Computed values

## a-SiCN:H (21 at.% H, Si₄₆N₃₂C₂₆H₂₈), reaction Si-N + NH3 → Si-NH2 + H-N of one molecule with one Si-N bond, at one 1.79 Å bond picked for a low transition state and for a low product, with the attacked Si bonded to 1 H and 3 N, and the leaving N to 3 Si at angles of 89° and 120° to the bond, in the product
r2SCAN+rVV10 results
remark: the glass is a bond-switching model; the molecule falls apart with next to no barrier
d(Si–N) between the attacked and leaving atoms: 3.57 Å
distance between the attacked Si and the N of the molecule: 1.74 Å
separation of the migrating hydrogen from the molecule-derived nitrogen: 3.96 Å
N···H distance (leaving atom to transferred atom): 1.03 Å

## amorphous SiBCN network in which 8% of the atoms are hydrogen (simulation cell Si₂₈B₂₄N₅₄C₈H₁₀), reaction Si-N + H2 → Si-H + H-N of one molecule with one Si-N bond, at one 1.74 Å bond picked as typical, with the attacked Si bonded to 4 N, and the leaving N to 1 B and 2 Si at angles of 116° and 121° to the bond, in the product
r2SCAN+rVV10 results
remark: the glass is a bond-switching model; other bonds change too; the attacked bond doesn't fully break
d(Si–N) between the attacked and leaving atoms: 1.99 Å
d(Si–H) between the attacked atom and the attacking atom from the molecule: 1.51 Å
H(attacking)–H(transferred) distance: 3.26 Å
N···H distance (leaving atom to transferred atom): 1.06 Å

## Si₅₂N₅₆H₁₆ supercell representing Si-rich amorphous SiN:H with 13 at% H, reaction Si-N + H2O → Si-OH + H-N of one molecule with one Si-N bond, at one 1.81 Å bond picked for a low product, with the attacked Si bonded to 1 H, 2 N and 1 Si, and the leaving N to 3 Si at angles of 107° and 133° to the bond, in the product
r2SCAN+rVV10 results
remark: the glass is a bond-switching model
d(Si–N) between the attacked and leaving atoms: 3.25 Å
distance between the attacked Si and the O of the molecule: 1.65 Å
separation of the migrating hydrogen from the molecule-derived oxygen: 4.95 Å
N···H distance (leaving atom to transferred atom): 1.03 Å

## a-SiCN:H (39 at.% H, Si₃₆N₂₂C₂₈H₅₄), reaction Si-N + HF → Si-F + H-N of one molecule with one Si-N bond, at one 1.76 Å bond picked for a low transition state, with the attacked Si bonded to 1 H, 1 N and 2 C, and the leaving N to 3 Si at angles of 106° and 117° to the bond, at the transition state
r2SCAN+rVV10 results
remark: the glass is a bond-switching model; the highest of 2 saddles
d(Si–N) between the attacked and leaving atoms: 1.87 Å
distance between the attacked Si and the F of the molecule: 2.50 Å
separation of the migrating hydrogen from the molecule-derived fluorine: 1.84 Å
N···H distance (leaving atom to transferred atom): 1.05 Å

## amorphous SiOCN network in which 11% of the atoms are hydrogen (simulation cell Si₄₀O₄₀N₁₈C₁₀H₁₄), reaction Si-N + H2O → Si-OH + H-N of one molecule with one Si-N bond, at one 1.68 Å bond picked for a low transition state, with the attacked Si bonded to 3 O and 1 N, and the leaving N to 1 H and 2 Si at angles of 118° and 125° to the bond, in the product
r2SCAN+rVV10 results
remark: the glass is a bond-switching model; the attacked bond doesn't fully break
d(Si–N) between the attacked and leaving atoms: 1.95 Å
distance between the attacked Si and the O of the molecule: 1.66 Å
separation of the migrating hydrogen from the molecule-derived oxygen: 2.21 Å
N···H distance (leaving atom to transferred atom): 1.02 Å

## vitreous Si₂N₂O, reaction Si-N + HBr → Si-Br + H-N of one molecule with one Si-N bond, at one 1.73 Å bond picked for a low transition state, with the attacked Si bonded to 1 O and 3 N, and the leaving N to 3 Si at angles of 93° and 156° to the bond, with the molecule beside it, before it reacts
r2SCAN+rVV10 results
remark: a learned potential made the glass
d(Si–N) between the attacked and leaving atoms: 1.74 Å
distance between the attacked Si and the Br of the molecule: 3.51 Å
separation of the migrating hydrogen from the molecule-derived bromine: 1.48 Å
N···H distance (leaving atom to transferred atom): 3.35 Å

## a-SiN:H ([H] = 20 at.%, cell composition Si₄₄N₆₂H₂₆), reaction Si-N + H2 → Si-H + H-N of one molecule with one Si-N bond, pre-reactive complex, one site selected for low ETS: d(Si–N) = 1.75 Å, CN(attacked Si) = 4 N, CN(leaving N) = 3 Si, angles to the bond 116° and 133°
r2SCAN+rVV10 results
remark: the glass is a bond-switching model
d(Si–N) between the attacked and leaving atoms: 1.75 Å
d(Si–H) between the attacked atom and the attacking atom from the molecule: 3.08 Å
H(attacking)–H(transferred) distance: 0.75 Å
N···H distance (leaving atom to transferred atom): 3.04 Å

## vitreous Si₄O₅N₂, reaction Si-N + HF → Si-F + H-N of one molecule with one Si-N bond, one 1.62 Å bond in a 142° Si–N–Si bridge, selected for low TS energy, attack at the Si center bearing 3 N and 1 O, leaving N shared by 2 Si, evaluated with the still intact molecule next to the bond
r2SCAN+rVV10 results
remark: a learned potential made the glass
d(Si–N) between the attacked and leaving atoms: 1.64 Å
distance between the attacked Si and the F of the molecule: 4.05 Å
separation of the migrating hydrogen from the molecule-derived fluorine: 0.97 Å
N···H distance (leaving atom to transferred atom): 1.71 Å

## amorphous Si3N4, reaction Si-N + NH3 → Si-NH2 + H-N of one molecule with one Si-N bond, at one 1.65 Å bond picked for a low transition state and for a low product, with the attacked Si bonded to 4 N, and the leaving N to 3 Si at angles of 118° and 132° to the bond, with the molecule beside it, before it reacts
r2SCAN+rVV10 results
remark: a learned potential made the glass
d(Si–N) between the attacked and leaving atoms: 1.69 Å
distance between the attacked Si and the N of the molecule: 1.90 Å
separation of the migrating hydrogen from the molecule-derived nitrogen: 1.02 Å
N···H distance (leaving atom to transferred atom): 2.65 Å